transition-state theory on HSE06-D3(BJ)//r2SCAN+rVV10 gives the reaction [C2H3O2]* + RuCpEt(CO)2 → [C2H3O2]Ru(C5H5)Et(CO)* + CO (RuCpEt(CO)2 = dicarbonyl(cyclopentadienyl)(ethyl)ruthenium) at a full inhibitor layer of acetic acid (bound by AcOH + NH2* → C2H3O2* + NH3; 4.3 per nm²), less one molecule per cell, on amorphous Si3N4 with 4.3 NH2 and 4.3 NH per 100 Å² of surface (1.16 nm² cell, gas at 10 Pa) (remark: not checked against measurements; an unconfirmed saddle; its edge-sharing tetrahedra may be unusually reactive; one patch of a glass that a learned potential made; the slab has a lower form; with estimated vibrations) a log10 of the rate constant of the reaction from the adsorbed state in s⁻¹ (250 °C) of -15.2.
HSE06 on r2SCAN+rVV10 geometries predicts that tetragonal (P42/nmc) Hf0.25Zr0.75O2 with uncompensated O vacancies on 1.56% of the O sites (stress-free, one quasi-random Zr24Hf8O63 cell) (remark: not checked against measurements) has a highest filled level relative to the polar Pca21 phase's (aligned at the anions) of 0.22 eV and a lowest empty level relative to the polar Pca21 phase's (aligned at the anions) of 0.12 eV.